DFT results

An O atom (bonded to 2 In and 2 Zn; 3.28 Å from the defect) at an O vacancy holding one H (charge -1; as H on metal; the missing O was bonded to 3 In and 1 Ga; nearest metals Zn at 1.4 Å, In at 1.8 Å, In at 2.3 Å, Ga at 3.0 Å and Ga at 3.5 Å) in underdense amorphous InGaZnO4 of density 5.53 g/cm³ was studied in r2SCAN (remark: not checked against measurements; a learned potential made the glass; metals trap two of the electrons, and in HSE06 such forms are almost never as stable as charge +1; includes a lasting rearrangement of the glass; without the cell's charged background, about 0.2 eV higher per unit of positive charge; with the core hole its sign may differ), where its initial-state oxygen 1s core-electron binding energy minus its mean value in the film without defects equals -0.54 eV and its O 1s binding energy shift in the initial-state approximation, relative to the same atom without the defect equals -0.19 eV.